Simulation summary

Formula, Symmetry, Case, Method, Remark, Result
Zr2Pt2GePb, R3m, -, HSE, -, calculated band gap 1.21 eV
Al₂K₂SeS₃, "P1, triclinic", -, GGA-PBEsol, -, electron effective mass 0.35 m_e
Cd₂Ba₂O₂SeTe, "P3m1, trigonal", -, GGA-PBEsol, -, hole mass (harmonic mean over directions) 0.341 m_e; shear modulus (Hill average) 20.01 GPa; Young's modulus (Hill average) 52.56 GPa; elastic constant C11 84.21 GPa; elastic constant C12 45.34 GPa
GaBiF₆, "R-3, rhombohedral", "+1% (11-20) biaxial strain, out-of-plane dimension fixed", GGA-PBEsol, without LO-TO splitting, highest zone-center phonon 573 cm-1